Computed values

r²SCAN run on Rb2Li4Ac2Bi3Sb (Cm) finished: mh* (harmonic average over directions) = 0.255 m0, modulus of rigidity (Hill average) = 19.04 GPa, E_VRH = 45.02 GPa, ΔE_mix vs. P-3m1 RbLi2AcBi2 and P-3m1 RbLi2AcSb2 = 0.659 meV/atom, Poisson's ratio (Hill) = 0.182, longitudinal wave velocity of the polycrystalline aggregate = 2.906 km/s
N12 run on Ba3Sr2Nb4O15 (P3m1) (remark: doubtful) finished: mh* (harmonic average over directions) = 1.784 m0
r2SCAN+D3(BJ)-ATM run on ordered Cd0.4Hg0.2Zn0.4S (Cm) finished: mh* (harmonic average over directions) = 0.352 m0
GGA-PBEsol run on ordered Rb0.8K0.2H (R-3m) (remark: doubtful) finished: mh* (harmonic average over directions) = 0.858 m0
GGA-PBEsol run on SrRhO6At (P312) (remark: doubtful) finished: mh* (harmonic average over directions) = 1.377 m0
HSE run on PdPtOCl2 (C2/c) finished: mh* (harmonic average over directions) = 1.677 m0, ΔE_mix vs. I41/amd Pd2OCl2 and I41/amd Pt2OCl2 = -1.215 meV/atom
r²SCAN run on CsRbHOCl (Cm) finished: mh* (harmonic average over directions) = 2.382 m0
MGGAC run on ordered AlAs0.8P0.2 (I-4) finished: mh* (harmonic average over directions) = 0.351 m0
r²SCAN run on InAl2AsSb2 (Imm2) finished: mh* (harmonic average over directions) = 0.174 m0
r²SCAN run on ordered Rb0.5K0.5CaSb (P4mm) finished: mh* (harmonic average over directions) = 2.737 m0
vdW-DF2 run on Cs2AgAs (Cmcm) finished: mh* (harmonic average over directions) = 1.339 m0
EV93 run on GeHfO3 (R3m) (remark: doubtful) finished: mh* (harmonic average over directions) = 1.654 m0
r2SCAN+D3(BJ) run on CuBSTe (I212121) finished: mh* (harmonic average over directions) = 0.400 m0
LDA+U run on SrSiV2O8 (P-3) (remark: doubtful) finished: mh* (harmonic average over directions) = 3.422 m0
vdW-DF-C09 run on Sn2InSbTe5 (Cmc21) finished: mh* (harmonic average over directions) = 0.327 m0
mBJ run on La3ScAl4O12 (Im-3m) (remark: doubtful) finished: mh* (harmonic average over directions) = 0.974 m0